When a single Mo adatom on a 1-ML pseudomorphic Ag overlayer on W(110) is calculated with RPBE (remark: the same calculation in r2SCAN+rVV10 missed its lab check on metal adatoms; the clean slab's structure differs between functionals; the added element's arrangement is assumed), the adsorption energy referenced to the isolated gas-phase atom (negative if bound) is -1.745 eV.